Computed values

According to RPBE at r²SCAN's lattice, the Ca_Al–B_Al pair in w-AlN (charge state +1, C1 symmetry) has a bond length B-N (the shortest at the defect) of 1.452 Å.